Computed values

[GGA-PBEsol] BaBiO3 (R3), neutral barium monovacancy (V_Ba) (site 2 of 2), 30-atom cell, chemical potentials of the pure elements: E_form = 6.70 eV
[HSE] Ni2PdSn4 (C2/m), (110) face, t_film = 11.6 Å: density of states N(E) averaged over approximately E_F ± 0.2 eV = 0.445 states/eV per atom
[PET-MAD-S 1.6 (machine-learned potential)] Au4GaSb2Sn (I4/mmm), (100) face, t_film = 14.0 Å: γ_surf = 0.37 J/m^2
[HSE] I6InNa2Y (R3), cadmium incorporated on the sodium sublattice (Cd_Na) (site 2 of 2), 1 of 6 replaced: calculated maximum gap around the Fermi energy = 1.303 eV, calculated energy gap between occupied and unoccupied states = 0.937 eV, net spin magnetic moment per cell = 1 μ_B, highest spin moment of any atom = 0.505 μ_B
[GGA-PBEsol] Ag3Al5 (P1), neutral Al vacancy (site 5 of 5), 32-atom cell: density of states N(E) averaged over approximately E_F ± 0.4 eV = 0.334 states/eV per atom
[HSE] CaGaPt (P-6m2), (11-20) face, t_film = 6.4 Å: calculated energy gap = 0.00 eV
[r²SCAN] Hf5Sb2Sn (I4/mcm), (101) face, t_film = 7.5 Å: γ_surf = 1.34 J/m^2
[vdW-DF-cx] PRhTi (P-62m): density of states N(E) averaged over approximately E_F ± 0.2 eV = 0.519 states/eV per atom
[r²SCAN] F6SnSr (R-3), aluminum incorporated on the tin sublattice (Al_Sn), 1 of 4 replaced: unit cell dimension a = 5.991 Å, c-axis length = 14.97 Å, average of the 6 shortest interatomic distances from the doping site = 1.803 Å, ΔV/V (per-atom volumes) = -6.586 %
[r²SCAN] AuGa4Ge3Sr2 (P-4m2), neutral strontium interstitial (Sr_i), 40 atoms/cell: maximum displacement of a host atom from its unrelaxed position = 3.532 Å
[PBEsol+DMFT] Co2Cu4Pt (P1): maximum dynamically screened moment of a d shell in the paramagnetic state = 1.169 μ_B, largest equal-time local magnetic moment of any d shell = 1.693 μ_B, ratio of the quasiparticle effective mass to the band mass = 2.806
[r2SCAN+D3(BJ)] NbPdS6Ta (Cm): density of states N(E) averaged over approximately E_F ± 0.4 eV = 0.123 states/eV per atom, modulus of rigidity (Hill average) = 28.12 GPa, VRH Young's modulus = 70.67 GPa, ΔE_mix vs. C2/m Ta2PdS6 and C2/m Nb2PdS6 = 0.089 meV atom⁻¹, Voigt-Reuss-Hill Poisson ratio ν_VRH = 0.257
[r²SCAN] HfN5Zr5 (C2/m): unit cell dimension a = 10.26 Å, cell parameter along the b axis = 4.589 Å, c-axis length = 6.456 Å, density = 8.129 g/cm3, average nearest-neighbour interatomic distance = 2.247 Å, ∠(a, c) of the conventional cell = 108.6 °
[HSE12] BiCuO3, thin film exposing the (100) face, ≈10-Å-thick layer with the outermost Bi substituted by As, indices in the ordered crystal's lattice basis: calculated direct band gap = 0.353 eV
[LDA] ordered Ga0.125Al0.875As0.5Sb0.5 (R3), neutral antisite gallium on the arsenic sublattice (Ga_As) (next to 3 Al and 1 Ga), 32-atom cell, chemical potentials of the pure elements (remark: doubtful: it includes the strain energy of another functional's geometry): E_form = 1.34 eV
[HSE] Ga5GeHf6Ta4 (C2), middle one of the dopant pairs: density of states N(E) averaged over approximately E_F ± 0.4 eV = 0.296 states/eV per atom